First-principles data

| formula | case | theory | result |
|---|---|---|---|
| α-cristobalite SiO2(101) at a single-silanol coverage of 4.9 groups/nm² | etch step (*CH2)2(*O)SiF + HF(g) + NH3(g) → (*CH2)2SiF2 + *OH + NH3(g) (HF breaking the Si-O back bond, with NH3 as the proton's relay; CH2 in place of two of the site's O neighbours), periodic slab with a lateral area of 1.63 nm² | HSE06-D3(BJ)//r2SCAN+rVV10 | calculated initial thin-slab band gap including surface states 7.10 eV; HOMO level of the slab before the etch step (E_vac = 0) -8.38 eV; E_LUMO (slab, before reaction, vs. vacuum) -1.28 eV; calculated thin-slab band gap including surface states after the reaction step and removal of any gaseous product 7.21 eV; vacuum-aligned highest occupied level of the product slab, free of gaseous products -8.52 eV; vacuum-referenced energy of the slab's lowest unoccupied state after reaction and desorption of any volatile product -1.31 eV |
| (0001) surface of β-Si3N4 covered with NH2 (6.0 nm⁻²) and NH (6.0 nm⁻²) | reaction N-H* + Pt(MeCp)Me3 → N-Pt(MeCp)Me2* + CH4 (first ligand exchange), periodic cell with a 1.50 nm² cross section | r2SCAN+rVV10 | calculated band gap of the thin slab before the reaction step (surface states included) 3.70 eV; calculated thin-slab band gap including surface states after the reaction and removal of any gaseous product 2.27 eV |